First-principles data

r²SCAN+rVV10 predicts that a free-standing (101) film of 5 cation layers cut from tetragonal (P42/nmc) Hf0.5Zr0.5O2 (indexed on a 3.6 × 3.6 × 5.2 Å cell, Hf and Zr in alternate planes, with 1 HF taken up on each face per 45 Å² cell) (remark: not checked against measurements; sensitive to the arrangement of H) has a magnitude of the vacuum-level offset between the two faces of 0.08 eV and an IE shift vs. bare film (from bulk E<sub>v</sub>, avg. of both faces) of 0.21 eV.
r²SCAN+rVV10 gives a free-standing (110) slab of tetragonal (P42/nmc) HfO<sub>2</sub> with 6 cation layers (planes indexed using lattice constants 3.6, 3.6, 5.2 Å, after adsorption of 3 H<sub>2</sub>O on each face of the 26 Å² cell) (remark: not checked against measurements; some molecules are loosely bound and turn easily; sensitive to the arrangement of H) a magnitude of the vacuum-level offset between the two faces of 0.01 eV.
LDA on r²SCAN+rVV10 geometries predicts that a cubic-derived (Fm-3m) ZrO<sub>2</sub> (111) film with 5 layers of metal ions and vacuum on both sides (H<sub>2</sub>O uptake: 2 per 45 Å² per face) (remark: not checked against measurements; the film left that phase as it relaxed, and what it became depends on the search; sensitive to the arrangement of H) has a magnitude of the vacuum-level offset between the two faces of 0.20 eV.